DFT results

DFT-r2SCAN gives hexagonal SrIn2O4 [No. 182] a magnetization M of 0.00 Bohr magnetons per atom.

DFT-r2SCAN gives cubic Y4IrCu3 [No. 229] a shear modulus of 39 GPa and a modulus of elasticity of 103 GPa.

DFT-r2SCAN gives rhombohedral Pd3PtAl3Si [No. 146] a formation energy of -0.87 eV atom⁻¹.

HSE06, as a correction to r2SCAN+rVV10 predicts that the tetragonal Rb2CdSiSe4 (1 0 0) surface [No. 121] has an ionization energy (HSE06) of 6.27 eV and an electron affinity χ calculated with HSE06 of 2.84 eV.